Simulation summary

At the PBE0@PBE level, InGa3PAs3 (Pm, No. 6) (-2.25% strain applied along the [010] axis) shows a computed smallest direct gap of 1.549 eV. According to HSE06@PBE, H2Mg2SiO5 (Imm2, No. 44) ((001) biaxial strain, ε = -1%) has a computed smallest direct gap of 6.500 eV.